First-principles data

At the r2SCAN+rVV10 with HSE06 band edges level, a vacancy on the Mg sublattice (V(Mg)) in Ba2 Bi1 Mg1 Sb1 (Cmc21) (in the growth that favours it most) shows an E_form (EF at midgap) of 1.25 eV.
According to r2SCAN with HSE06 band edges, Te on the Sb site (Te(Sb)) in half-Heusler DyPtSb (in the growth that favours it most) has an E_form (EF at midgap) of 0.72 eV.
According to r2SCAN with HSE06 band edges, a vacancy on the Sc sublattice (V(Sc)) in scandium(III) sulfide (P-1) (site 2i at 0.33 0.75 0.75, in the growth that favours it most) (remark: further charges may be stable) has an E_form (EF at midgap) of 1.29 eV.
According to r2SCAN with HSE06 band edges, a vacancy on the O sublattice (V(O)) in Au2 Ba1 O4 (I41/a) (in equilibrium with the phases into which the crystal would decompose) has an E_form (EF at midgap) of 1.36 eV.
At the r2SCAN+rVV10 with HSE06 band edges level, Sn on the Sb site (Sn(Sb)) in Al2 Ca5 Sb6 (Pbam) (site 4h at 0.02 0.4 0.5, in the growth that favours it most) shows an E_form (EF at midgap) of 0.35 eV.
According to r2SCAN with HSE06 band edges, F on the O site (F(O)) in B2 Bi1 O6 Sc1 (R-3) (in the growth that favours it most) (remark: further charges may be stable) has an E_form (EF at midgap) of 1.26 eV.
According to r2SCAN+rVV10 with HSE06 band edges, Sn on the Sb site (Sn(Sb)) in ordered Sb2Se1.5S1.5 (Pmc21) (site 2b at 0.5 0.42 0.94, in the growth that favours it most) (remark: further charges may be stable) has an E_form (EF at midgap) of 0.35 eV.
At the r2SCAN with HSE06 band edges level, O vacancy in Ca2SnO4 (Pbam) (site 4g at 0.23 0.05 0, in the growth that favours it most) (remark: further charges may be stable) shows an E_form (EF at midgap) of 0.70 eV.
According to r2SCAN with HSE06 band edges, the S self-interstitial (S(i)) in silver indium sulfide (R-3m) (in the growth that favours it most) (remark: further charges may be stable) has an E_form (EF at midgap) of 0.82 eV.
According to r2SCAN+rVV10 with HSE06 band edges, Pb on the Bi site (Pb(Bi)) in Bi2 S2 Te1 (R3m) (site 3a at 0 0 0.21, in the growth that favours it most) has an E_form (EF at midgap) of 0.27 eV.
According to r2SCAN+rVV10 with HSE06 band edges, the O self-interstitial (O(i)) in praseodymium oxybromide (P4/nmm) (in the growth that favours it most) (remark: further charges may be stable) has an E_form (EF at midgap) of 2.21 eV.
At the r2SCAN+rVV10 with HSE06 band edges level, an interstitial H atom (H(i)) in ordered GeSe0.5S0.5 (P21/m) (in the growth that favours it most) shows an E_form (EF at midgap) of 1.61 eV.
According to r2SCAN+rVV10 with HSE06 band edges, Hg on Zn's site in HgZn3Se4 (Pmn21) (site 4b at 0.25 0.34 0.49, in the growth that favours it most) has an E_form (EF at midgap) of 0.16 eV.
At the r2SCAN+rVV10 with HSE06 band edges level, O on I's site in TmOI (P4/nmm) (in the growth that favours it most) shows an E_form (EF at midgap) of 2.36 eV.
At the r2SCAN+rVV10 with HSE06 band edges level, a substitutional C impurity (C(P)) in fibrous red phosphorus (site 2i at 0.04 0.1 0.35, in the growth that favours it most) shows an E_form (EF at midgap) of 1.70 eV.
At the r2SCAN+rVV10 with HSE06 band edges level, the As self-interstitial (As(i)) in CuAu-I In0.5Al0.5As (in the growth that favours it most) shows an E_form (EF at midgap) of 3.08 eV.